Simulation summary

When the (110) surface of FeIr5In4 (P4/mmm) (8.5 Å film) is calculated with hybrid DFT (HSE06), the net magnetization is 0.49 μ_B/atom.
When the CdVO3(100) surface (No. 62) (thickness t = 14.3 Å) is calculated with hybrid DFT (HSE06), the net magnetization is 0.20 μ_B/atom.
We ran DFT (PBEsol) on Co4Pt4Ni5Rh (No. 6) and found that its net magnetization is 0.84 μ_B/atom.
When the (110) surface of Cs2MnCl6 (Fm-3m) (14.3 Å film) is calculated with WC, the net magnetization is 0.33 μ_B/atom.
When a (001) surface slab of CrP4 (chromium tetraphosphide) (approx. thickness 11 Å, As instead of the outermost P) is calculated with DFT (PBEsol), the net magnetization is 0.15 μ_B/atom.
When the rhombohedral divanadium trioxide(10-11) surface (thickness t = 4.0 Å) is calculated with DFT (r2SCAN), the net magnetization is 0.40 μ_B/atom.
When ZrTiCuAu3 (No. 44) is calculated with DFT (PBEsol), the net magnetization is 0.11 μ_B/atom.
When the (100) surface of DyNi2Si2 (I4/mmm) (3.9 Å film) is calculated with DFT (PBEsol), the net magnetization is 0.95 μ_B/atom.